At the HSE03 level, the rhombohedral Mo3N2 (10-11) surface in R-3c (4.2 Å thick film) shows a computed VBM–CBM gap of 0.0 eV.
According to PBEsol, orthorhombic Pd5Sn in Cmme has a bulk modulus B of 188 GPa.
At the PBEsol+SOC level, neutral interstitial O (O_i) in trigonal ZnV2O4 in P3m1 (42-site supercell) shows a density of states within about 0.4 eV of the Fermi energy of 0.527 states/eV per atom, a net spin magnetisation per cell of 19.99 μ_B, a largest on-site spin moment of 1.857 μ_B and a max. abs. orbital moment on a single atom of 0.045 μ_B.
At the r²SCAN+SOC level, neutral antisite Se on the Sn sublattice (SeSn) in a sheet of TaSn2Se6 (27-site supercell) shows a work function of 5.2 eV.
According to PBEsol+DMFT, the (11-20) surface of Cr2RhN in R3m (4.0 Å film) has a computed VBM–CBM gap of 0.0 eV.
At the PBEsol level, the rhombohedral AlBiS2 (11-20) surface in R-3m (10.5 Å thick film) shows an ionization energy of 4.9 eV.
At the r2SCAN level, a freestanding sheet of Hf2VS4Te2 shows an a of 3.554 Å, a unit cell dimension b of 19.43 Å and a thickness t measured between outermost atomic centres of 3.693 Å.
At the vdW-DF3-opt1 level, tetragonal SrCaMg8Ge6 in I4/mmm (remark: doubtful: it includes the strain energy of another functional's geometry) shows a ΔE_mix vs. P4/mmm SrMg4Ge3 and P4/mmm CaMg4Ge3 of 1.104 meV atom⁻¹.
According to HSE06, a (010) film of FeCo2B (about 10 Å thick, with Pd for the outermost Co) has a density of states within about 0.2 eV of the Fermi energy of 0.151 states/eV per atom, a spin polarization near E_F of 51.18 % and a largest on-site spin moment of 3.170 μ_B.
According to r²SCAN+SOC, trigonal Ni2AuInSb in P3m1 has a density of states within about 0.4 eV of the Fermi energy of 0.420 states/eV per atom.
At the HISS level, the tetragonal IrCuO4 (110) surface in I4_1md (4.4 Å thick film) (remark: doubtful: it includes the strain energy of another functional's geometry) shows a surface energy per unit area of 1.1 J m⁻².
At the SevenNet-0 (machine-learned potential) level, neutral interstitial Bi (Bi_i) in monoclinic Bi2InSe4I in C2/m (relative to the pure elements, supercell of 24 atoms) shows a formation energy of 0.8 eV.
At the r²SCAN+rVV10 level, monoclinic SrRuSi2 in P2_1/m shows a density of states within about 0.2 eV of the Fermi energy of 0.396 states/eV per atom.
At the SCAN+rVV10 level, the orthorhombic CrMoAs2 (110) surface in Pmc2_1 (14.5 Å thick film) (remark: doubtful) shows a net magnetic moment μ of 0.5 Bohr magnetons per atom.
According to BLYP, the tetragonal MgIrGe (100) surface in P4/nmm (6.1 Å thick film) has a work function of 3.7 eV.
According to LDA, the (11-20) surface of CaHgO2 in P63/mmc (3.6 Å film) has an EA of 3.1 eV.